Within PET-OMat-S (machine-learned potential), GeNaP (R3m) (remark: without LO-TO splitting) is found to have a highest optical phonon frequency at Γ of 362 cm-1. Within r²SCAN+D3(BJ), Cs2KLa3Te6 (C2/m) (remark: without LO-TO splitting) is found to have a highest optical phonon frequency at Γ of 145 cm-1.